gaseous Co(NMe2)2, name: bis(dimethylamido)cobalt / r²SCAN-D4//ωB97X-D3(BJ) (remark: not checked against measurements; a ground state's spin is unsure) / AIE: 6.33 eV
gaseous TiCl(OMe)2, name: chlorodimethoxotitanium / CCSD(T)//ωB97X-D3(BJ) (remark: not checked against measurements) / AIE: 7.27 eV / vertical electron affinity (VEA): 0.43 eV
gaseous BFI, name: fluoroiodoboron / PBE0-D3(BJ)//ωB97X-D3(BJ) / AIE: 7.52 eV
gaseous ScH(NHMe), name: hydrido(methylamido)scandium / ωB97M-V//ωB97X-D3(BJ) (remark: not checked against measurements) / AIE: 5.94 eV
gaseous Si(CH2SiMe3)Cl2, name: dichloro(trimethylsilylmethyl)silicon / ωB97M-V//ωB97X-D3(BJ) (remark: not checked against measurements) / AIE: 6.57 eV
gaseous C5H7O (SMILES O=C1[CH]CCC1) / ωB97M-V//ωB97X-D3(BJ) (remark: not checked against measurements) / IE_ad (rearranged cation structure): 7.48 eV
gaseous AsCl2(NEtMe), name: dichloro(ethylmethylamino)arsine / B2GP-PLYP-D3(BJ)//ωB97X-D3(BJ) (remark: not checked against measurements; the ion is at best metastable) / AIE: 8.32 eV
gaseous MoH2Cl2, name: dichlorodihydridomolybdenum / PBE0-D3(BJ)//ωB97X-D3(BJ) (remark: not checked against measurements; a ground state's spin is unsure) / IE_ad (rearranged cation structure): 8.67 eV
gaseous SnCl2(OCH2CF3), name: dichloro(2,2,2-trifluoroethoxo)tin / ωB97M-V//ωB97X-D3(BJ) (remark: not checked against measurements) / IE_ad (rearranged cation structure): 8.17 eV
gaseous TiCl3(NSi2H6), name: trichloro(disilylamido)titanium / r²SCAN-D4//ωB97X-D3(BJ) (remark: not checked against measurements; the ion is at best metastable) / AIE: 9.30 eV
gaseous CoCl2(AsH3), name: (arsine)dichlorocobalt / r²SCAN-D4//ωB97X-D3(BJ) (remark: not checked against measurements; a ground state's spin is unsure) / AIE: 8.59 eV
gaseous SiCl2(StBu), name: (tert-butanethiolato)dichlorosilicon / ωB97M-V//ωB97X-D3(BJ) (remark: not checked against measurements) / AIE: 6.75 eV